DFT results

At the rev-vdW-DF2 level, ZrSnSe4 [P2/m] (remark: doubtful: it includes the strain energy of another functional's geometry) shows an excess enthalpy over a mechanical mixture of R-3m SnSe2 and R-3m ZrSe2 of 55.30 meV per atom.